Calculated properties

Crystal & Symmetry & Theory & Remark & E_mix (ref. Zr₃Co₂Au and Zr₃Co₂Ag, both P4/mmm) [meV/atom] \\
\hline
Zr₆Co₄AgAu & I4/mmm, #139 & HSE06 & doubtful: it includes the strain energy of another functional's geometry & 189.0 \\